DFT results

Calculations on Ba3Ag2Sc2O5Te2 (I4/mmm) (temperature: 300) with self-consistent phonons (a learned potential corrected by r2SCAN, on DFT's structure as the potential relaxed it when warm) yield a lowest static mode wavenumber in the superlattice at room temperature from SCPH using an r2SCAN-corrected machine-learned force field of 26 cm-1, a static ω of the softest cell-doubling phonon (T = 300 K, SCPH, r²SCAN-corrected ML potential) of 26 cm-1, a lowest static optical phonon frequency at Γ (SCPH, r²SCAN-corrected potential, 300 K) of 44 cm-1, a static frequency of the softest zone-centre optic mode, when that mode is polar, from SCPH at room temperature using an r²SCAN-corrected interatomic potential of 44 cm-1, an anharmonicity measure σ including zero-point motion at room temperature from SCPH with an r2SCAN-corrected potential of 0.26 and an equilibrium volume at room temperature (SCPH, r2SCAN-corrected MLIP) of 20.00 Å³/atom.

Calculations on Ba2YPaO6 (Fm-3m) with r2SCAN+rVV10 yield a computed E_g^dir of 3.94 eV.